Crystal, Symmetry, Case, Method, Remark, Surface formation energy [J/m^2]
tetragonal Mg₂HgZnSe₄ (magnesium mercury zinc selenide), #121, "(100) face, 11.9 Å thin film", DFT-PBEsol, -, 0.79
tetragonal intermetallic RuPt₃, #123, "(110) face, 3.9 Å thin film", DFT (r2SCAN), -, 2.29
BaSiTe3, P-1, "(100) surface, 11.3 Å film", hybrid DFT (HSE06), doubtful: it includes the strain energy of another functional's geometry, 0.08
orthorhombic B₂NP, #26, "(110) face, 5.0 Å thin film", hybrid DFT (HSE06), -, -0.26
orthorhombic IrGaGe₂ (iridium gallium germanide), #63, "(010) face, 12.8 Å thin film", hybrid DFT (HSE06), doubtful: it includes the strain energy of another functional's geometry, 0.95
monoclinic Sc₅ZrSb₆ (scandium zirconium antimonide), #12, "(010) face, 12.3 Å thin film", PET-MAD-S 1.6 (machine-learned potential), -, 1.07
tetragonal Hg₅S₂Se₂Te, #119, "(100) face, 8.7 Å thin film", vdW-DF3-opt2, doubtful: it includes the strain energy of another functional's geometry, 0.26
La6GaSn2, P-62m, "(10-10) surface, 14.1 Å film", DFT-PBEsol, -, 0.99
HfCo2Ga5, I4/mmm, "(100) surface, 5.9 Å film", DFT-PBEsol, -, 1.78
ScRuSi, P-62m, "(10-10) surface, 11.9 Å film", DFT-PBEsol, -, 2.40
tetragonal intermetallic YNi₄Sn₆, #121, "(100) face, 10.1 Å thin film", hybrid DFT (HSE06), doubtful: it includes the strain energy of another functional's geometry, 0.91
monoclinic Sr₂Ag₂ZrS₅ (strontium silver zirconium sulfide), #12, "(010) face, 5.8 Å thin film", DFT-PBEsol, -, 0.85
monoclinic intermetallic Sc₅Fe, #12, "(100) face, 20.4 Å thin film", DFT-PBEsol, -, 1.11
Au5In, P2/m, "(110) surface, 11.4 Å film", SevenNet-0 (machine-learned potential), "doubtful: the cells may differ in a second way, such as a distortion that only some of them made, so their differences needn't come from the stated change", 0.52
rhombohedral Pb₂CGe, #160, "(11-20) face, 4.0 Å thin film", DFT (r2SCAN), doubtful: it includes the strain energy of another functional's geometry, 0.46
orthorhombic intermetallic LaSc₂Ga₄, #71, "(010) face, 8.3 Å thin film", r2SCAN+SOC, doubtful: it includes the strain energy of another functional's geometry, 1.45